Crystal	Symmetry	Theory	Result
PuTe₈Tl₄Y₃	R3̄m	r2SCAN+rVV10	nearest neighbours (Y–Te) 3.09 Å; nearest neighbours (Pu–Te) 3.13 Å; nearest neighbours (Tl–Te) 3.41 Å
CCaGeY₂	P4/mmm	r2SCAN meta-GGA	interband ε2 (0.5 eV) 13; interband ε2 (0.75 eV) 11; interband ε2 (1 eV) 14; interband ε2 (1.25 eV) 14; interband ε2 (1.5 eV) 14; interband ε2 (2 eV) 14
Ti8TaBi2	C2/m	r2SCAN meta-GGA	net moment 0.00 μB per atom
Na2Cd2PoO6	C2/m	r2SCAN meta-GGA	field gradient Vzz (Po) 7.24 ×10²¹ V/m²; field gradient's asymmetry (Po) 0.10